Crystal	System	Theory	Remark	Result
oxidative addition reaction Pt(CH3)2(CO)2 + HBr → PtH(CH3)2Br(CO)2 in the gas phase	-	ωB97M-V//ωB97X-D3(BJ)	-	Eckart tunneling coefficient of the highest-lying transition state at 100 °C 1.2; Eckart tunneling coefficient of the highest-lying transition state at 200 °C 1.1; Eckart tunneling coefficient of the highest-lying transition state at 300 °C 1.1; Eckart tunneling coefficient of the highest-lying transition state at 400 °C 1.1
gas-phase formation of Hf(CH3CH2O)(CH3O)3 and CH3OH from Hf(CH3O)4 and CH3CH2OH by protonolysis	-	ωB97M-V//ωB97X-D3(BJ)	-	Eckart tunneling coefficient of the highest-lying transition state at 100 °C 1; Eckart tunneling coefficient of the highest-lying transition state at 200 °C 1; Eckart tunneling coefficient of the highest-lying transition state at 300 °C 1; Eckart tunneling coefficient of the highest-lying transition state at 400 °C 1
gas-phase silylation Ir(hfac)(CO)2 + SiH4 → Ir(SiH3)(CO)2 + Hhfac	Hhfac: hexafluoroacetylacetone (enol), hfac: hexafluoroacetylacetonate	ωB97M-V//ωB97X-D3(BJ)	-	Eckart tunneling coefficient of the highest-lying transition state at 100 °C 1; Eckart tunneling coefficient of the highest-lying transition state at 200 °C 1; Eckart tunneling coefficient of the highest-lying transition state at 300 °C 1; Eckart tunneling coefficient of the highest-lying transition state at 400 °C 1
gas-phase reaction Ru(C2H5)Cp(CO)2 + Si(OH)(OSiH3)3 → Ru(OSi(OSiH3)3)Cp(CO)2 + C2H6	second reactant: a molecular model of a lone silanol; surface modeled: silica	ωB97M-V//ωB97X-D3(BJ)	-	Eckart tunneling coefficient of the highest-lying transition state at 100 °C 1.8; Eckart tunneling coefficient of the highest-lying transition state at 200 °C 1.4; Eckart tunneling coefficient of the highest-lying transition state at 300 °C 1.3; Eckart tunneling coefficient of the highest-lying transition state at 400 °C 1.2
homogeneous gas reaction in which Al(C2H5)(CH3)Cl and Zn(C2H5)2 swap ligands to yield Al(C2H5)2Cl and Zn(C2H5)(CH3)	-	ωB97M-V//ωB97X-D3(BJ)	-	Eckart tunneling coefficient of the highest-lying transition state at 100 °C 1; Eckart tunneling coefficient of the highest-lying transition state at 200 °C 1; Eckart tunneling coefficient of the highest-lying transition state at 300 °C 1; Eckart tunneling coefficient of the highest-lying transition state at 400 °C 1
gas-phase abstraction Ru(cymene)(chd) + CH3 → Ru(cyclo[CH2CHCHCHCHCH])(cymene) + CH4	chd: 1,3-cyclohexadiene, cymene: p-cymene	ωB97M-V//ωB97X-D3(BJ)	-	Eckart tunneling coefficient of the highest-lying transition state at 100 °C 5.3; Eckart tunneling coefficient of the highest-lying transition state at 200 °C 2.7; Eckart tunneling coefficient of the highest-lying transition state at 300 °C 2; Eckart tunneling coefficient of the highest-lying transition state at 400 °C 1.6
gas-phase formation of BH3 and HBr from BH2Br and H2 by protonolysis	-	ωB97M-V//ωB97X-D3(BJ)	-	Eckart tunneling coefficient of the highest-lying transition state at 100 °C 1.3; Eckart tunneling coefficient of the highest-lying transition state at 200 °C 1.2; Eckart tunneling coefficient of the highest-lying transition state at 300 °C 1.1; Eckart tunneling coefficient of the highest-lying transition state at 400 °C 1.1
gas-phase reaction Pt(CH3)2(cod) + N2H4 → Pt(CH3)2(NH2)2(cod)	cod: 1,5-cyclooctadiene	ωB97M-V//ωB97X-D3(BJ)	spin-contaminated	Eckart tunneling coefficient of the highest-lying transition state at 100 °C 1.7; Eckart tunneling coefficient of the highest-lying transition state at 200 °C 1.4; Eckart tunneling coefficient of the highest-lying transition state at 300 °C 1.2; Eckart tunneling coefficient of the highest-lying transition state at 400 °C 1.2
gas-phase protolysis NbCp(CO)4 + HCOOH → Nb(HCOO)(CO)4 + CpH	-	ωB97M-V//ωB97X-D3(BJ)	-	Eckart tunneling coefficient of the highest-lying transition state at 100 °C 4.3; Eckart tunneling coefficient of the highest-lying transition state at 200 °C 2.3; Eckart tunneling coefficient of the highest-lying transition state at 300 °C 1.7; Eckart tunneling coefficient of the highest-lying transition state at 400 °C 1.5
gas-phase addition pathway from RuOF4 + HI to Ru(OH)F4I	-	ωB97M-V//ωB97X-D3(BJ)	spin-contaminated	Eckart tunneling coefficient of the highest-lying TS along the singlet reaction path at 100 °C 7.5; Eckart tunneling coefficient of the highest-lying TS along the singlet reaction path at 200 °C 2.9; Eckart tunneling coefficient of the highest-lying TS along the singlet reaction path at 300 °C 2; Eckart tunneling coefficient of the highest-lying TS along the singlet reaction path at 400 °C 1.6
gas-phase reaction HfCp2Cl2 + Si(OSiH3)3 → HfCp2Cl + SiCl(OSiH3)3	second reactant: a molecular model of an E′ centre, which is a threefold Si with an unpaired electron; surface modeled: silica	ωB97M-V//ωB97X-D3(BJ)	-	Eckart tunneling coefficient of the highest-lying transition state at 100 °C 1.1; Eckart tunneling coefficient of the highest-lying transition state at 200 °C 1.1; Eckart tunneling coefficient of the highest-lying transition state at 300 °C 1; Eckart tunneling coefficient of the highest-lying transition state at 400 °C 1
gas-phase formation of SiCl(CH3)(OCH3)2 and CH4 from SiCl(CH3)2(OCH3) and CH3OH by protonolysis	-	ωB97M-V//ωB97X-D3(BJ)	-	Eckart tunneling coefficient of the highest-lying transition state at 100 °C 2.8; Eckart tunneling coefficient of the highest-lying transition state at 200 °C 1.8; Eckart tunneling coefficient of the highest-lying transition state at 300 °C 1.5; Eckart tunneling coefficient of the highest-lying transition state at 400 °C 1.3
the gas-phase silylation RuCl4 + SiH2Cl2 → Ru(SiHCl2)Cl3 + HCl	-	ωB97M-V//ωB97X-D3(BJ)	-	Eckart tunneling coefficient of the highest-lying TS along the singlet reaction path at 100 °C 1.3; Eckart tunneling coefficient of the highest-lying TS along the singlet reaction path at 200 °C 1.2; Eckart tunneling coefficient of the highest-lying TS along the singlet reaction path at 300 °C 1.1; Eckart tunneling coefficient of the highest-lying TS along the singlet reaction path at 400 °C 1.1
vapor-phase conversion of Ga(C2H5)3 and CF3 into Ga(C2H4)(C2H5)2 and CHF3 by an abstraction mechanism	-	ωB97M-V//ωB97X-D3(BJ)	-	Eckart tunneling coefficient of the highest-lying transition state at 100 °C 3.3; Eckart tunneling coefficient of the highest-lying transition state at 200 °C 2.1; Eckart tunneling coefficient of the highest-lying transition state at 300 °C 1.7; Eckart tunneling coefficient of the highest-lying transition state at 400 °C 1.5
the gas-phase protolysis Ni(CH2CHCH2)2 + HI → Ni(CH2CHCH2)I + CH3CHCH2	-	ωB97M-V//ωB97X-D3(BJ)	-	Eckart tunneling coefficient of the highest-lying transition state at 100 °C 1.1; Eckart tunneling coefficient of the highest-lying transition state at 200 °C 1.1; Eckart tunneling coefficient of the highest-lying transition state at 300 °C 1; Eckart tunneling coefficient of the highest-lying transition state at 400 °C 1
SiH2Cl2(g) + Si(CH3)3(N(CH3)2)(g) → SiHCl2N(CH3)2(g) + SiH(CH3)3(g)	-	ωB97M-V//ωB97X-D3(BJ)	-	Eckart tunneling coefficient of the highest-lying transition state at 100 °C 1; Eckart tunneling coefficient of the highest-lying transition state at 200 °C 1; Eckart tunneling coefficient of the highest-lying transition state at 300 °C 1; Eckart tunneling coefficient of the highest-lying transition state at 400 °C 1